Calculations on RbCdIrI2Br2Cl2 [P1, #1] with HSE06 yield a density ρ of 4.537 g/cm3, an average nearest-neighbor distance of 2.594 angstrom, a cell parameter a of 6.818 angstrom, a length of lattice vector b of 6.928 angstrom, a lattice parameter c of 7.748 angstrom and an avg. distance from Br to its 2 NNs of 2.644 angstrom.